First-principles data

ordered Ba$_{0.25}$Sr$_{0.75}$S(110) surface [P4/mmm, No. 123], BaSr$_{3}$S$_{4}$ termination above BaSr$_{3}$S$_{4}$ | r2SCAN+rVV10 | filled surface-state level above E$_{v}$ 0.18 eV | mean of the two principal surface stresses (tension positive) 0.9 N/m